Rh(C2H4)(PF3)2* dissociation into Rh(PF3)2* and C2H4* on Rh(111) by rev-vdW-DF2 => Rh-C bond length in the transition state (breaking bond) 2.42 Å, magnitude of the imaginary frequency at the transition state in the rigid-slab approximation 183 1/cm, q_ads(TS), net Bader charge -0.11 e, zero-point energy contribution to the forward activation barrier -0.04 eV